Calculated properties

triclinic Ag3CdIn4 [P1], (001) facet by r2SCAN+rVV10 (remark: perhaps lowered by a distortion) -> specific surface energy 0.6 J/m2
Nb3C2N [P63/mmc], (20-21) surface by r2SCAN meta-GGA -> specific surface energy 2.1 J/m2
tetragonal MgAl2Te4 [I-42m], (102) facet by r2SCAN+rVV10 -> specific surface energy 0.5 J/m2
trigonal Be2AlF7 [P312], (20-21) facet by r2SCAN meta-GGA -> specific surface energy 0.7 J/m2